First-principles data

bare tungsten(110), tetrakis(dimethylamido)hafnium adsorbed on a full inhibitor layer of octylphosphonic acid (bound by OctPO3H2 → PC8H18O3* + ½ H2; 5.4 per nm²), less one molecule per cell,, 1.48 nm² supercell by transition-state theory on optB88-vdW//r2SCAN+rVV10 (remark: not checked against measurements; the reference layer relaxed to a lower form; with estimated vibrations) => log10 of the molecular desorption rate constant in s⁻¹ at 150 °C 11.6
bare platinum(111), reaction MoCl5 → MoCl4* + Cl* at a full inhibitor layer of butanethiol (bound by BuSH → C4H9S* + ½ H2; 5.4 per nm²), less one molecule per cell,, 1.67 nm² periodic slab, gas held at 10 Pa by transition-state theory on r2SCAN+rVV10 (remark: not checked against measurements; from a constrained structure, not a true saddle; the inhibitors move aside, over an unknown barrier; with estimated vibrations) => Arrhenius activation energy of the reaction from the adsorbed state at 400 °C 0.80 eV, log10(ν / s⁻¹) of the reaction out of the adsorbed state at 400 °C 13.2, base-10 logarithm of the unimolecular rate constant from the adsorbed state in s⁻¹ at 400 °C 7.2, log10 of the reverse rate constant in s⁻¹ at 400 °C 7.3, lg(rf / s⁻¹) per site, reverse reaction excluded, T = 400 °C 4.1
bare TiN(100), MoO2Cl2 adsorbed on a full inhibitor layer of acetic acid (bound by AcOH → C2H3O2* + ½ H2; 5.6 per nm²), less one molecule per cell,, 1.78 nm² cell by r2SCAN+rVV10 (remark: not checked against measurements) => molecular adsorption energy, E(surface + molecule) − E(surface) − E(molecule) -3.00 eV
bare ruthenium(0001), HfCl4 adsorbed on a full inhibitor layer of benzenethiol (bound by PhSH → C6H5S* + ½ H2; 1.9 per nm²), less one molecule per cell,, 1.57 nm² periodic slab, gas held at 10 Pa by transition-state theory on rev-vdW-DF2//r2SCAN+rVV10 (remark: not checked against measurements; with estimated vibrations) => log10(equilibrium coverage) of the molecularly adsorbed species at 250 °C, as a fraction of sites and with reactions neglected 0.0
non-crystalline SiO2 with 4.1 surface OH groups per square nanometer, reaction [C8H17O3P]H* + Ru(EtCp)2 → [C8H17O3P]Ru(EtCp)* + EtCpH (Ru(EtCp)2 = bis(ethylcyclopentadienyl)ruthenium) at a full inhibitor layer of octylphosphonic acid (bound by OctPO3H2 + OH* → PC8H18O3* + H2O; 4.1 per nm²), 1.45 nm² periodic slab, gas held at 10 Pa by transition-state theory on optB88-vdW//r2SCAN+rVV10 (remark: not checked against measurements; from a constrained structure, not a true saddle; one patch of a glass that a learned potential made; the final products' energy is unknown; the slab has a lower form; with estimated vibrations) => lg(r_net / s⁻¹) per site, competing pathways excluded, T = 150 °C -58.6, lg(r_net / s⁻¹) per site, competing pathways excluded, T = 250 °C -48.1, lg(r_net / s⁻¹) per site, competing pathways excluded, T = 350 °C -40.9
bare Cu(110), reaction [C6H5N]H* + Hf(NMe2)4 → [C6H5N]Hf(NMe2)3* + HNMe2 (Hf(NMe2)4 = tetrakis(dimethylamido)hafnium) at a full inhibitor layer of aniline (bound by aniline → C6H6N* + ½ H2; 3.7 per nm²), 1.08 nm² cell, gas at 10 Pa by transition-state theory on optB88-vdW//r2SCAN+rVV10 (remark: not checked against measurements; a lower path may exist; an unconfirmed saddle; with estimated vibrations) => base-10 logarithm of the unimolecular rate constant from the adsorbed state in s⁻¹ at 250 °C -8.5
non-crystalline HfO2 with 6.7 surface OH groups per square nanometer, reaction O-H* + LaCp3 → O-La(C5H5)2* + CpH (LaCp3 = tris(cyclopentadienyl)lanthanum) at a full inhibitor layer of butanethiol (bound by BuSH + OH* → C4H9S* + H2O; 3.3 per nm²), less one molecule per cell,, 1.19 nm² periodic slab, gas held at 10 Pa by transition-state theory on r2SCAN+rVV10 (remark: not checked against measurements; one patch of a glass that a learned potential made; with estimated vibrations) => decadic logarithm of the rate constant for release of the gaseous product from the surface in s⁻¹ at 250 °C 9.4, log10 of the reactive sticking probability at 250 °C -0.3
OH-terminated a-WO3 (4.1 OH/nm²) as a model for tungsten native oxide, reaction C4H10O3P* + H* → C4H10 + HO3P* at a full inhibitor layer of butylphosphonic acid (bound by BuPO3H2 + OH* → PC4H10O3* + H2O; 1.4 per nm²), 1.46 nm² supercell by HSE06-D3(BJ)//r2SCAN+rVV10 (remark: r2SCAN+rVV10 missed its lab check on layers' densities and losses; a lower path may exist; one patch of a glass that a learned potential made) => activation barrier 2.75 eV
Cl-terminated Si0.5Ge0.5(100)(2×1) (one Cl per dimer atom) vs. amorphous SiO2 with 4.1 OH/nm², initial uptake of (tert-butyl)phosphine with no inhibitor, gas-phase precursor at a pressure of 10 Pa by transition-state theory on r2SCAN+rVV10 (no better than guessing on published processes) (remark: this method missed its lab check on sticking probabilities; first steps on ideal surfaces, not a film's selectivity; one patch of a glass that a learned potential made; the limits are for a further step that takes 1 s or no time; the slab has a lower form; this approach missed its lab check on selectivity; uptake on Cl-terminated SiGe may be too low; uptake on SiO2 may be too low) => lower bound of the base-10 logarithm of the relative uptake rate on chlorine-terminated SiGe versus SiO2 at 400 °C 10.6, lower bound of the base-10 logarithm of the relative uptake rate on chlorine-terminated SiGe versus SiO2 at 500 °C 9.4, lower bound of the base-10 logarithm of the relative uptake rate on chlorine-terminated SiGe versus SiO2 at 600 °C 8.5, upper limit of log10 S at 400 °C (S = uptake rate on Cl-terminated SiGe divided by that on SiO2) 12.6, upper limit of log10 S at 500 °C (S = uptake rate on Cl-terminated SiGe divided by that on SiO2) 11.1, upper limit of log10 S at 600 °C (S = uptake rate on Cl-terminated SiGe divided by that on SiO2) 10.0
bare molybdenum(110), reaction Ta(NtBu)(NMe2)3 → C10H26N4Ta* + H* (by C-H scission; Ta(NtBu)(NMe2)3 = (tert-butylimido)tris(dimethylamido)tantalum) at a full inhibitor layer of (dimethylamino)trimethylsilane (bound by SiMe3(NMe2) → SiC5H14N* + ½ H2; 2.0 per nm²), 1.54 nm² supercell by rev-vdW-DF2//r2SCAN+rVV10 (remark: not checked against measurements) => ΔETS (vs. separated reactants) 0.82 eV, transition-state energy relative to the adsorbed state 1.33 eV, inhibitor-induced shift in transition-state energy (inhibited minus uninhibited surface, each at its best site) 3.79 eV
amorphous Ta2O5 with 4.7 OH nm⁻² after the reaction O-H* + MoOF4 → O-MoOF3* + HF, H2 adsorbed, 1.27 nm² supercell by rev-vdW-DF2//r2SCAN+rVV10 (remark: not checked against measurements; one patch of a glass that a learned potential made; the precursor's own reaction is doubtful; the slab has a lower form) => molecular adsorption energy, E(surface + molecule) − E(surface) − E(molecule) -0.07 eV
amorphous Si3N4 with 4.3 NH2 and 4.3 NH per nm², reaction [C4H10O3Si]H* + MoCl5 → [C4H10O3Si]MoCl4* + HCl at a full inhibitor layer of butyltrihydroxysilane (bound by Si(nBu)(OH)3 + NH2* → SiC4H11O3* + NH3; 3.4 per nm²), 1.16 nm² cell by HSE06-D3(BJ)//r2SCAN+rVV10 (remark: not checked against measurements; from a constrained structure, not a true saddle; its edge-sharing tetrahedra may be unusually reactive; one patch of a glass that a learned potential made; the slab has a lower form) => ΔETS (vs. separated reactants) 0.35 eV
bare cubic TaN(100), distorted, reaction RuCpEt(CO)2 → C9H9O2Ru* + H* (by C-H scission, on the surface's metal atoms; RuCpEt(CO)2 = dicarbonyl(cyclopentadienyl)(ethyl)ruthenium), 1.54 nm² cell by RPBE//r2SCAN+rVV10 (remark: r2SCAN+rVV10 missed its lab check on barriers; a structure isn't fully relaxed; its electronic state is in doubt; the ideal slab's distortion is peculiar to this cell) => transition-state energy relative to the adsorbed state 1.56 eV, ΔETS (vs. separated reactants) 1.02 eV
hydroxylated hexagonal La2O3(0001), with 10.0 OH per nm², reaction [C6H6N]* + MoCl5 → Cl* + [C6H6N]MoCl4 at a full inhibitor layer of aniline (bound by aniline + OH* → C6H6N* + H2O; 3.3 per nm²), less one molecule per cell,, 1.20 nm² cell by r2SCAN+rVV10 (remark: not checked against measurements; in the adsorbed product the ligand only bridges to the surface; the slab has a lower form; the surface has many forms, and lower ones may exist) => reaction energy from the separated reactants to the adsorbed products -1.91 eV
amorphous MoO3 with 4.1 OH per nm² (a model of molybdenum's native oxide), reaction O-H* + Ru(tmm)(CO)3 → O-Ru(CO)3(tmm·H)* (Ru(tmm)(CO)3 = tricarbonyl(trimethylenemethane)ruthenium) at a full inhibitor layer of pyridine (bound by pyridine → C5H4N* + H*; 2.0 per nm²), less one molecule per cell,, 1.46 nm² cell by HSE06-D3(BJ)//r2SCAN+rVV10 (remark: not checked against measurements; a structure isn't fully relaxed; from a constrained structure, not a true saddle; one patch of a glass that a learned potential made) => ΔETS (vs. separated reactants) 0.18 eV, transition-state energy relative to the adsorbed state 0.97 eV, inhibitor-induced shift in transition-state energy (inhibited minus uninhibited surface, each at its best site) 0.20 eV
disordered RuO2 layer on Ru(0001), with 3.8 OH per nm² (a model of ruthenium's native oxide), MoCl5 adsorbed on a full inhibitor layer of acetylacetone (enol) (bound by Hacac + OH* → C5H7O2* + H2O; 2.5 per nm²), 1.57 nm² cell, gas at 10 Pa by transition-state theory on r2SCAN+rVV10 (remark: not checked against measurements; one patch of a glass that a learned potential made; with estimated vibrations) => log10(equilibrium coverage) of the molecularly adsorbed species at 400 °C, as a fraction of sites and with reactions neglected -2.9
bare Co(0001), reaction C4H9S* + H2 → BuSH + H* at a full inhibitor layer of butanethiol (bound by BuSH → C4H9S* + ½ H2; 6.1 per nm²), 1.47 nm² cell by r2SCAN+rVV10 (remark: this method missed its lab check on layers' densities and losses; a higher saddle may lie on the way; a lower path may exist; the saddle may be that of another motion) => ΔETS (vs. separated reactants) 1.05 eV, largest local barrier along the path, from an on-path minimum 0.89 eV
Si(100)-(2×1), with one NH2 and one H on each dimer, and every NH2 on the same side of the row, tricarbonyl(2,3-dimethylbutadiene)ruthenium adsorbed, 1.18 nm² cell by transition-state theory on r2SCAN+rVV10 (remark: not checked against measurements) => kB T² d ln k_des/dT for molecular desorption at 250 °C 0.51 eV, log10(ν_des / s⁻¹) for desorption of the intact molecule at 250 °C 17.8, log10 of the molecular desorption rate constant in s⁻¹ at 150 °C 11.7, log10 of the molecular desorption rate constant in s⁻¹ at 250 °C 12.9
bare iridium(111), reaction C4H9S* → C4H8 + SH* at a full inhibitor layer of butanethiol (bound by BuSH → C4H9S* + ½ H2; 5.7 per nm²), 1.59 nm² supercell by r2SCAN+rVV10 (remark: a structure isn't fully relaxed) => transition-state Bader charge of the reacting S atom -0.37 e, transition-state Bader charge of the reacting H atom 0.17 e
Si0.5Ge0.5(100), with OH on each dimer's Si and H on its Ge, on alternate sides of the row, full inhibitor layer of (dimethylamino)trimethylsilane (bound by SiMe3(NMe2) + H* → SiC3H9* + C2H7N), 1.22 nm² cell, 3.3 molecules per nm² by HSE06-D3(BJ)//r2SCAN+rVV10 (remark: r2SCAN+rVV10 missed its lab check on layers' densities and losses) => mean reaction energy, ΔE_rxn, per molecule -1.08 eV
Si(110) capped with one H on every top Si atom, compared with amorphous SiO2 at 4.1 OH per nm², initial uptake of methoxo(methyl)bis(methylcyclopentadienyl)hafnium with no inhibitor, gas-phase precursor at a pressure of 10 Pa by transition-state theory on r2SCAN+rVV10 (no better than guessing on published processes) (remark: this method missed its lab check on sticking probabilities; first steps on ideal surfaces, not a film's selectivity; one patch of a glass that a learned potential made; the reference surface relaxed to a lower form; the slab has a lower form; this approach missed its lab check on selectivity) => log₁₀ of the ratio of uptake rates, H-terminated Si(110) to SiO2, at 150 °C -18.2, log₁₀ of the ratio of uptake rates, H-terminated Si(110) to SiO2, at 250 °C -15.2, log₁₀ of the ratio of uptake rates, H-terminated Si(110) to SiO2, at 350 °C -12.6
bare C54-TiSi2(001), (1-ethyl-1,4-cyclohexadiene)(ethylbenzene)ruthenium adsorbed, 1.57 nm² cell by rev-vdW-DF2//r2SCAN+rVV10 (remark: not checked against measurements; the adsorbed molecule has a nearly broken bond; the slab has a lower form) => molecular adsorption energy, E(surface + molecule) − E(surface) − E(molecule) -3.22 eV
a-Al2O3 with 7.2 F/nm², reaction Hf(MeCp)2Me(OMe) → Hf(MeCp)2(OMe)* + Me* (Hf(MeCp)2Me(OMe) = methoxo(methyl)bis(methylcyclopentadienyl)hafnium), 2.22 nm² periodic slab, gas held at 10 Pa by transition-state theory on rev-vdW-DF2//r2SCAN+rVV10 (remark: this method missed its lab check on sticking probabilities; a lower path may exist; a structure isn't fully relaxed; one patch of a glass that a learned potential made; the product can fall back, so it assumes a further step that takes 1 s; the slab has a lower form; with estimated vibrations) => lg(r_net / s⁻¹) per site, competing pathways excluded, T = 150 °C -8.8, lg(r_net / s⁻¹) per site, competing pathways excluded, T = 250 °C -7.1, lg(r_net / s⁻¹) per site, competing pathways excluded, T = 350 °C -7.7, lg(r_net / s⁻¹) per site, competing pathways excluded, T = 450 °C -8.9
hydroxylated (0001) surface of wurtzite ZnO with 5.6 bridging OH groups per nm², reaction [C6H6N]* + MoCl5 → Cl* + [C6H6N]MoCl4 at a full inhibitor layer of aniline (bound by aniline + OH* → C6H6N* + H2O; 4.9 per nm²), less one molecule per cell,, 1.44 nm² periodic slab, gas held at 10 Pa by transition-state theory on r2SCAN+rVV10 (remark: not checked against measurements; from a constrained structure, not a true saddle; in the adsorbed product the ligand only bridges to the surface; its electronic state is in doubt; other bonds change too; the polar slab has an unscreened field; the reference layer relaxed to a lower form; with estimated vibrations) => log10 of the reverse rate constant in s⁻¹ at 400 °C -2.9